Simulation summary

Task: estimate the the study of doping limits (r2SCAN, against HSE06's band edges) result for cubic CdPo (F-43m, No. 216).
Answer: n-type doping limit below the conduction-band bottom -1.21 eV, p-type doping limit above the valence-band top -0.13 eV and higher doping limit -0.13 eV